Calculated properties

Mg2SeTe (P4/mmm), +3.38% shear strain between [100] and [001] / MS2 / energy difference ΔE with respect to the unstrained lattice 3.081 meV atom⁻¹ / τ_shear 1.254 GPa
SnGe4SSe4 (R3m), -3% uniaxial strain along [0001] / DFT-r2SCAN / energy difference ΔE with respect to the unstrained lattice 1.115 meV atom⁻¹ / stress along the uniaxial loading direction (positive for tension) -0.548 GPa
GdO3Sc (Pnma), -2% uniaxial strain along [001] / rigid-ion Morse (force field) / energy difference ΔE with respect to the unstrained lattice 3.167 meV atom⁻¹ / stress along the uniaxial loading direction (positive for tension) -3.931 GPa
cubic perovskite KO3Ta, +1.5% biaxial strain in the (110) plane, other dimensions held / WC / energy difference ΔE with respect to the unstrained lattice 8.400 meV atom⁻¹ / direction-averaged in-plane stress σip (positive for tension) 6.889 GPa
chalcopyrite AlCuSe2, -2% biaxial strain in the (100) plane / DFT-r2SCAN / energy difference ΔE with respect to the unstrained lattice 4.981 meV atom⁻¹ / direction-averaged in-plane stress σip (positive for tension) -1.871 GPa
Cu4S3Se5Si2Zn2 (P1), +6.75% shear strain between [001] and [100] / CHGNet 0.3.0 (machine-learned potential) / energy difference ΔE with respect to the unstrained lattice 2.451 meV atom⁻¹ / τ_shear 0.566 GPa
delta-GaSe (P63mc), +2% uniaxial strain along [1-100], other dimensions held / PET-OMat-S+D3(BJ) (machine-learned potential) / energy difference ΔE with respect to the unstrained lattice 2.725 meV atom⁻¹ / stress along the uniaxial loading direction (positive for tension) 1.743 GPa
HgSTe3Zn3 (P3m1), +2.4% biaxial strain in the (10-10) plane / DFT-PBEsol / energy difference ΔE with respect to the unstrained lattice 8.133 meV atom⁻¹ / direction-averaged in-plane stress σip (positive for tension) 2.004 GPa
In4GaP2Sb3 (R3m), +2% biaxial strain in the (0001) plane / TM / energy difference ΔE with respect to the unstrained lattice 7.277 meV atom⁻¹ / direction-averaged in-plane stress σip (positive for tension) 2.032 GPa
CSi7 (Pmm2), -1.2% uniaxial strain along [010] / DFT-r2SCAN / energy difference ΔE with respect to the unstrained lattice 1.688 meV atom⁻¹ / stress along the uniaxial loading direction (positive for tension) -2.622 GPa
As3GaIn4P2 (Imm2), +3% biaxial strain in the (001) plane, other dimensions held / DFT (LDA) / energy difference ΔE with respect to the unstrained lattice 19.33 meV atom⁻¹ / direction-averaged in-plane stress σip (positive for tension) 3.793 GPa
InGaAl2N4 (R3m), -3.6% biaxial strain in the (0001) plane / DFT (LDA) / energy difference ΔE with respect to the unstrained lattice 41.96 meV atom⁻¹ / direction-averaged in-plane stress σip (positive for tension) -16.64 GPa
AlIn3N5Sc (R3m), +3% uniaxial strain along [1-100], other dimensions held / r2SCAN+D3(BJ) / energy difference ΔE with respect to the unstrained lattice 9.477 meV atom⁻¹ / stress along the uniaxial loading direction (positive for tension) 6.996 GPa
Ba2Sn3O8 (C2/m), -0.75% biaxial strain in the (001) plane / rigid-ion Morse (force field) / energy difference ΔE with respect to the unstrained lattice 0.788 meV atom⁻¹ / direction-averaged in-plane stress σip (positive for tension) -1.039 GPa
NiAs-type AlAs (P63/mmc), -2.4% biaxial strain in the (0001) plane / PET-MAD-S 1.6 (machine-learned potential) / energy difference ΔE with respect to the unstrained lattice 11.13 meV atom⁻¹ / direction-averaged in-plane stress σip (positive for tension) -4.164 GPa
CdGaInSe2Te2 (C2), +1.2% uniaxial strain along [001] / r2SCAN+SOC / energy difference ΔE with respect to the unstrained lattice 0.402 meV atom⁻¹ / stress along the uniaxial loading direction (positive for tension) 0.346 GPa
SnSi3 (P-6m2), +0.5% uniaxial strain along [0001] / mBEEF / energy difference ΔE with respect to the unstrained lattice 0.378 meV atom⁻¹ / stress along the uniaxial loading direction (positive for tension) 0.941 GPa
Ag2Al2SSe3 (C2), +2.4% uniaxial strain along [100] / r2SCAN+rVV10 / energy difference ΔE with respect to the unstrained lattice 1.812 meV atom⁻¹ / stress along the uniaxial loading direction (positive for tension) 1.065 GPa
Mo2GaC MAX phase (P63/mmc), +2% uniaxial strain along [1-100] / PET-OMat-S (machine-learned potential) / energy difference ΔE with respect to the unstrained lattice 3.111 meV atom⁻¹ / stress along the uniaxial loading direction (positive for tension) 3.751 GPa
Cd2HgS6Zn3 (P3m1), +2% biaxial strain in the (10-10) plane / PET-MAD-S 1.6+D3(BJ) (machine-learned potential) / energy difference ΔE with respect to the unstrained lattice 5.550 meV atom⁻¹ / direction-averaged in-plane stress σip (positive for tension) 2.011 GPa
Ag2CdGeS4 (I-4), +2.25% biaxial strain in the (001) plane, other dimensions held / DFT-PBEsol / energy difference ΔE with respect to the unstrained lattice 9.192 meV atom⁻¹ / direction-averaged in-plane stress σip (positive for tension) 2.780 GPa
GaO3Si (P-31m), +2.25% shear strain between [0001] and [11-20] / BEEF-vdW / energy difference ΔE with respect to the unstrained lattice 0.819 meV atom⁻¹ / τ_shear 0.890 GPa
RbScTe2 (P63/mmc), +0.8% biaxial strain in the (0001) plane / DFT-r2SCAN / energy difference ΔE with respect to the unstrained lattice 0.892 meV atom⁻¹ / direction-averaged in-plane stress σip (positive for tension) 0.514 GPa
AlAs2Ga2P (I-4m2), +3% uniaxial strain along [100] / r2SCAN+D4 / energy difference ΔE with respect to the unstrained lattice 7.653 meV atom⁻¹ / stress along the uniaxial loading direction (positive for tension) 3.675 GPa
AsCu3S4 (P-43m), -1% uniaxial strain along [110] / PET-OMat-S (machine-learned potential) / energy difference ΔE with respect to the unstrained lattice 0.525 meV atom⁻¹ / stress along the uniaxial loading direction (positive for tension) -0.845 GPa
C54-Si2Ti, -1.2% biaxial strain in the (001) plane / MACE-MPA-0 (machine-learned potential) / energy difference ΔE with respect to the unstrained lattice 3.462 meV atom⁻¹ / direction-averaged in-plane stress σip (positive for tension) -3.398 GPa
AlBGa2P4 (P3m1), +3% biaxial strain in the (10-10) plane, other dimensions held / DFT-r2SCAN / energy difference ΔE with respect to the unstrained lattice 24.12 meV atom⁻¹ / direction-averaged in-plane stress σip (positive for tension) 6.609 GPa
BiIZn (Cmcm), +1.6% uniaxial strain along [001] / BEEF-vdW / energy difference ΔE with respect to the unstrained lattice 0.906 meV atom⁻¹ / stress along the uniaxial loading direction (positive for tension) 0.476 GPa
B2NP (P-4m2), +1% biaxial strain in the (001) plane / WC / energy difference ΔE with respect to the unstrained lattice 2.632 meV atom⁻¹ / direction-averaged in-plane stress σip (positive for tension) 4.811 GPa
CaO2 (Immm), -0.75% biaxial strain in the (100) plane / DFT (LDA) / energy difference ΔE with respect to the unstrained lattice 0.758 meV atom⁻¹ / direction-averaged in-plane stress σip (positive for tension) -1.358 GPa
NiAs-type BaO (P63/mmc), +2% biaxial strain in the (10-10) plane, other dimensions held / PET-OMAD-S+D3(BJ) (machine-learned potential) / energy difference ΔE with respect to the unstrained lattice 8.338 meV atom⁻¹ / direction-averaged in-plane stress σip (positive for tension) 3.270 GPa
Na3TeF (Pm-3m), -1.6% biaxial strain in the (001) plane / DFT-r2SCAN / energy difference ΔE with respect to the unstrained lattice 2.512 meV atom⁻¹ / direction-averaged in-plane stress σip (positive for tension) -1.280 GPa